Simulation summary

gaseous HfCpBr3⁻, doublet, anion of: tribromo(cyclopentadienyl)hafnium
functional: ωB97X-D3(BJ)
smallest Br–Hf–Cp(centroid) angle: 112 °
maximum Br–Hf–Cp angle: 124 °